* BiInGa2S6 (bismuth indium gallium sulfide) (C2/c, monoclinic): r2SCAN meta-GGA effective hole mass along a direction tilted 16° from the normal to the b–c plane 0.83 m0, hole eff. mass (16° from c) 1.9 m0, hole effective mass along b 2.3 m0
* Ta5Cu4Si4 (tantalum copper silicide) (I4/m, tetragonal): r2SCAN meta-GGA colour parameter L* 76, CIELAB red-green coordinate a* 1, CIELAB b* (+ yellow, − blue) 4, C*ab 4